DFT results

GGA-PBE run on hunchunite (PbAu2) finished: lattice constant a = 8.134 Å, density = 14.84 g/cm³, mean distance to the nearest neighbour = 3.041 Å [observed: a = 7.93 Å (cF24)]
rVV10 run on AlB5N6 (P-62m) finished: lattice constant a = 4.546 Å, density = 2.336 g/cm³, mean distance to the nearest neighbour = 1.493 Å
PBE+D3(BJ) run on ReSSe (P63mc), at 3 GPa finished: lattice constant a = 3.095 Å, lattice constant c = 12.31 Å, density = 9.667 g/cm³, mean distance to the nearest neighbour = 2.432 Å, shortest distance from Se to its first shell of neighbours = 2.570 Å, longest distance from Se to its first shell of neighbours = 2.570 Å
GGA-PBEsol run on AlCoCuAg (F-43m), at 10 GPa finished: lattice constant a = 5.796 Å, density = 8.780 g/cm³, mean distance to the nearest neighbour = 2.510 Å, mean distance from the Al site to its 8 nearest neighbours = 2.510 Å
PBE+U run on Fe4V3YO12 (C2/m) finished: lattice constant a = 10.61 Å, lattice constant b = 7.594 Å, lattice constant c = 7.540 Å, β of the conventional cell = 134.7 °
GGA-PBE run on NbTaC (Pm) finished: lattice constant a = 4.974 Å, lattice constant b = 3.130 Å, lattice constant c = 10.85 Å, density = 11.25 g/cm³, mean distance to the nearest neighbour = 2.195 Å, β of the conventional cell = 90.04 °
PBE+D3(BJ) run on W2SSe3 (P3m1) finished: lattice constant a = 3.248 Å, lattice constant c = 12.62 Å, density = 9.171 g/cm³, mean distance to the nearest neighbour = 2.494 Å
GGA-PBEsol run on Mn2SSe (R-3m), +3% biaxial strain in the (0001) plane finished: lattice constant a = 3.768 Å, lattice constant c = 17.20 Å, density = 5.202 g/cm³, mean distance to the nearest neighbour = 2.569 Å, shortest distance from Mn to its first shell of neighbours = 2.529 Å, longest distance from Mn to its first shell of neighbours = 2.687 Å